Calculated properties

Crystal & Symmetry & Case & Theory & DOS within ~0.2 eV of E$_F$ [states/eV per atom] \\
\hline
Ti3Mo2Zn & - & (101) film, about 9 Å thick ({310} on the underlying cubic axes), with V for the outermost Ti & HSE & 0.671 \\
SnFe$_2$U$_2$ & P4/mbm, No. 127 & - & SOGGA & 0.820 \\